DFT results

When NbMoSe4 [P3m1] (3 + 3 superlattice) is calculated with rev-vdW-DF2, the volume per atom is 21.0 A^3/atom.
When YNi2In [Pmma] is calculated with DFT (r2SCAN), the density of states within about 0.4 eV of the Fermi energy is 0.671 states/eV per atom, the shear modulus (VRH average) is 48.31 GPa, the aggregate Young's modulus Y (VRH) is 124.6 GPa, the ν_H is 0.289, the longitudinal acoustic velocity (polycrystalline average) is 4.644 km/s and the transverse elastic wave velocity in the polycrystal is 2.528 km/s.